| formula | symmetry | system | method | result |
|---|---|---|---|---|
| scheelite-type LiBiF4 | - | Cl_F, 1/16 substitution | SevenNet-0 (machine-learned potential) | ΔE_sub 2.25 eV |
| 1T-titanium diselenide | - | Re_Ti, 11.1% Re substitution | rev-vdW-DF2 | density of electronic states g(E) within roughly 0.4 eV on either side of the Fermi level 0.462 states/eV per atom |
| BaPdGe(110) surface | #198 | t_film = 14.3 Å | r2SCAN+SOC | work function Φ 2.29 eV |
| SrAg4Ge2 | Cmmm | (100) surface, 6.6 Å film | HISS | work function Φ 3.93 eV |
| yttrium tetraboride | #127 | La_Y, 1/8 substitution | HSE06 | density of electronic states g(E) within roughly 0.4 eV on either side of the Fermi level 0.097 states/eV per atom |
| Ba2AgAuAs2 | P-6m2 | neutral Au vacancy, 24-atom cell | revTPSS | density of electronic states g(E) within roughly 0.4 eV on either side of the Fermi level 0.196 states/eV per atom |
| Cu4ZnAl3 | #51 | - | HSE06 | density of electronic states g(E) within roughly 0.4 eV on either side of the Fermi level 0.156 states/eV per atom |
| SnPt2Se6 | - | Pb_Sn in a sheet, 1/4 substitution | MACE-MPA-0 (machine-learned potential) | ΔE_sub 0.98 eV |